| Formula | Space group | Theory | Remark | Result |
|---|---|---|---|---|
| Heusler Pd2LiGe | - | optB88-vdW | - | ΔEf -0.58 eV atom⁻¹ |
| orthorhombic Zn2BaAs2 | - | optB88-vdW | - | ΔEf -0.75 eV atom⁻¹ |
| BaPdI4O12 | P1, #1 | RPBE | it relaxed far from the starting structure | ΔEf -0.53 eV atom⁻¹ |
| zircon-type gadolinium vanadate | - | HSE06+D3 | - | calculated Eg (direct) 4.65 eV |